DFT results

compound	symmetry	method	average QTAIM atomic volume of Zr [Å^3]	average QTAIM atomic volume of Ta [Å^3]	average QTAIM atomic volume of C [Å^3]
ZrTa2C3	Immm	r2SCAN	10.7	11.1	12.4